DFT results

According to r²SCAN, Pb2BaF6 in C2/m, monoclinic has an electron effective mass along [010] of 0.57 m_e, a conduction-band effective mass at 10° from the a axis of 1.5 m_e and a conduction-band effective mass at 10° from the normal to the (001) plane of 3.5 m_e. According to r²SCAN, Ca2As2O7 in P-1, triclinic has an effective mass of conduction electrons along a direction inclined 15° to the reciprocal lattice vector a* of 0.44 m_e, a m_e* at 6° from c of 0.50 m_e and a m_e* at 15° from b of 0.57 m_e.